crystal, case, theory, remark, "core-level Rh 3d5/2 binding energy (from the Fermi level, calibrated to one measured line) [eV]", core-level Rh 3d5/2 binding-energy shift (relative to the substrate's own line) [eV]
pristine Rh(111), "surface Rh atom (bonded to 9 Rh, and to Al of the adsorbate; level with the adsorbate-free surface's top heavy atom) beside reacted AlCl3 (split into AlCl2 (on Rh) and Cl (on Rh)), surface coverage 1.01 nm⁻²", PBEsol ΔSCF on r²SCAN+rVV10 geometries, "its lab check passed, but had no case like this; other products may be lower", 306.87, -0.34